orthorhombic Sc5AgSe4S4 (Imm2) was studied in PET-OMat-S (machine-learned potential), where its polycrystalline transverse sound velocity equals 2.199 km/s and its Debye temperature (elastic) equals 256.2 K.

Within PET-OMat-S (machine-learned potential), tetragonal V8Sn (I4/mmm) (remark: without LO-TO splitting) is found to have a top zone-centre optical mode of 317 cm-1.

the orthorhombic ruthenium diboride (110) surface (Pmmn) (d_slab = 4.9 Å) was studied in GGA-PBEsol, where its mean density of states in a window of roughly ±0.2 eV centred on EF equals 0.408 states/eV per atom.

Within r²SCAN, Sn substituting for In in rock-salt InAs (Fm-3m) (1 in 16) (remark: doubtful) is found to have a ΔE_sub of 0.0 eV.

the orthorhombic VCr3 (001) surface (Cmcm) (d_slab = 4.0 Å) was studied in GGA-PBEsol, where its work function φ equals 4.7 eV.

the cubic Ra2SrPtO6 (110) surface (Fm-3m) (d_slab = 6.1 Å) was studied in HSE03 (remark: doubtful), where its E_vac − E_CBM equals 4.1 eV.

Within r²SCAN, K substituting for La in Mg2LaAg (F-43m) (1 in 8) is found to have a unit-cell edge length a of 7.353 Å, an average distance from the impurity site to the 8 nearest atoms of 3.203 Å and a change in average atomic volume of 1.273 %.

A substitutional Sb impurity at the Si site in hexagonal Ba2Ga3Si (P-6m2) (1/4 substitution) was studied in HSE06, where its mean density of states in a window of roughly ±0.4 eV centred on EF equals 0.374 states/eV per atom.

the tetragonal SrPd2Ge2 (100) surface (I4/mmm) (d_slab = 8.7 Å) was studied in r²SCAN, where its mean density of states in a window of roughly ±0.2 eV centred on EF equals 0.544 states/eV per atom.

A neutral O vacancy (next to 2 Ga and 1 Ta) in GaTaO4 (I41md) (48-atom cell, from the pure elements) was studied in GGA-PBEsol, where its E_f equals 5.0 eV.

the tetragonal Ta2Ni3 (110) surface (P4/nmm) (d_slab = 4.4 Å) was studied in HSE06, where its calculated energy gap equals 0.0 eV.

A substitutional W impurity at the Ti site in tetragonal ScTi2Fe3 (P4/mmm) (1/8 substitution) was studied in r2SCAN+rVV10, where its ΔE_sub equals 0.2 eV.

Within optB88-vdW, the orthorhombic Ti2VO6 (100) surface (Pnnm) (d_slab = 9.3 Å) is found to have a net spin moment of 0.1 Bohr magnetons per atom.

Within MS-PBEl, a neutral vacant C site (site 1 of 3) in trigonal TiTa3Nb2C3 (P3m1) (36-atom host supercell) is found to have a mean density of states in a window of roughly ±0.4 eV centred on EF of 0.593 states/eV per atom.

Within SOGGA, Cu substituting for Co in CoAlSi (F-43m) (1 in 8) is found to have a mean density of states in a window of roughly ±0.4 eV centred on EF of 0.579 states/eV per atom.

Within MACE-MPA-0 (machine-learned potential), the tetragonal MnPd4Cu4 (110) surface (I4/mmm) (d_slab = 11.1 Å) is found to have a surface energy σ of 1.4 J/m2.

Within LDA, a neutral Al vacancy in ZnGa8Al2 (P4/mmm) (33-atom cell) is found to have a mean density of states in a window of roughly ±0.4 eV centred on EF of 0.385 states/eV per atom.

tetragonal FeRuAg2O8 (I-4) was studied in AM05, where its mean density of states in a window of roughly ±0.4 eV centred on EF equals 0.357 states/eV per atom, its spin polarisation near the Fermi level equals 25.75 % and its highest spin moment of any atom equals 0.811 Bohr magnetons.

A substitutional Nb impurity at the Hf site (site 4 of 4) in monoclinic Hf7TiC8 (C2/m) (1/14 substitution) was studied in r²SCAN, where its ΔE_sub equals 0.6 eV.

Within GGA-PBEsol, monoclinic In2HfSiO7 (Cm) is found to have a Debye temperature (elastic) of 370.3 K.

Within GGA-PBEsol, the orthorhombic Cu2HgSiSe2Te2 (110) surface (Fmm2) (d_slab = 5.9 Å) is found to have a mean density of states in a window of roughly ±0.2 eV centred on EF of 0.438 states/eV per atom.

monoclinic HfZr3Sb2P2 (Cm) was studied in r²SCAN, where its unit-cell edge length a equals 6.643 Å, its lattice parameter b equals 3.835 Å, its lattice constant c equals 13.26 Å, its mass density equals 7.448 g cm⁻³, its mean nearest-neighbour distance equals 2.683 Å and its average distance d_avg from Hf to the 3 nearest atoms equals 2.580 Å.

Neutral antisite Sn on the Se sublattice in monoclinic TiSn3S6Se2 (C2) (24-atom host supercell) was studied in r²SCAN, where its calculated energy gap between occupied and unoccupied states equals 0.000 eV.

Within PBEsol+D3, a sheet of chloromagnesite (anhydrous magnesium chloride) (number of layers: 2) is found to have an E_vac − E_CBM of 2.3 eV.